Within r²SCAN, B_Be in BeBaPH (P3m1, no. 156) (1 in 9) is found to have a lattice constant a of 3.981 Å, a lattice constant c of 4.996 Å, a mean distance from the doped site to its nearest neighbour of 1.249 Å and a change in volume per atom of -1.534 %.